Calculations on hexagonal SrBaH3NSe6 (P-62c) with PBE+D3(BJ) (remark: doubtful: it includes the strain energy of another functional's geometry) yield a mixing enthalpy with respect to P-62m Ba2H3NSe6 and P-62m Sr2H3NSe6 of 5.974 meV/atom.